Computed values

PBE gives trigonal Cr<sub>2</sub>Hf<sub>4</sub>BN (No. 164) a ΔE<sub>f</sub> of -0.27 eV per atom.

PBEsol gives PbZrO3 (P4mm) (remark: doubtful: it includes the strain energy of another functional's geometry) a ΔE<sub>f</sub> of -2.54 eV per atom.

PBE+D3(BJ) gives orthorhombic VMo<sub>3</sub>S<sub>8</sub> (No. 44) a ΔE<sub>f</sub> of -1.00 eV per atom.

vdW-DF-cx gives ZrSnS4 (C2/m) (remark: doubtful: it includes the strain energy of another functional's geometry) a ΔE<sub>f</sub> of -1.06 eV per atom.

PBE predicts that rhombohedral NbTaNa<sub>2</sub>O<sub>6</sub> (No. 146) (remark: doubtful: it includes the strain energy of another functional's geometry) has a ΔE<sub>f</sub> of -2.60 eV per atom.

r2SCAN gives hexagonal ReNa<sub>2</sub>Se<sub>4</sub> (No. 189) (remark: doubtful: it includes the strain energy of another functional's geometry) a ΔE<sub>f</sub> of -0.51 eV per atom.

LDA gives orthorhombic NbTaN<sub>2</sub> (No. 40) (remark: doubtful: it includes the strain energy of another functional's geometry) a ΔE<sub>f</sub> of -1.56 eV per atom.

r2SCAN gives monoclinic Al<sub>3</sub>GaZn<sub>6</sub>O<sub>12</sub> (No. 8) (remark: doubtful: it includes the strain energy of another functional's geometry) a ΔE<sub>f</sub> of -2.17 eV per atom.